Computed values

Crystal  Space group  Method  Rigidity modulus [GPa]  Elastic modulus [GPa]
ReRu3  P63/mmc  r2SCAN  218  544
Co4GaSe8  F-43m  r2SCAN  18  50